Computed values

Mg4TeO7 (space group #216); PBE0@PBE; calculated energy gap 3.16 eV